Formula & System & Functional & Work function [eV] & experiment \\
\hline
epsilon-FeSi-type nickel monosilicide & (001)-oriented surface, film thickness 8.9 Å & DFT (PBEsol) & 4.80 & NiSi (Pnma): work function 4.82 eV \\